Computed values

Within r2SCAN meta-GGA, AgAlCl3Br in P1 is found to have a mass per unit volume of 2.989 g/cm³, a mean NN distance of 2.254 angstrom, an a-axis lattice constant of 5.839 angstrom, a lattice parameter b of 5.852 angstrom, a c of 6.529 angstrom and an average nearest-neighbor distance at the 4-coordinate Al site of 2.193 angstrom.

Within DFT (PBEsol), LiInSb in P-3m1, #164 is found to have an isotropic shear modulus μ (Hill approximation) of 19.59 GPa, a VRH Young's modulus of 49.62 GPa, an elastic modulus C11 of 64.03 GPa, an elastic modulus C12 of 19.64 GPa, an elastic modulus C13 of 22.69 GPa and an elastic modulus C33 of 60.20 GPa.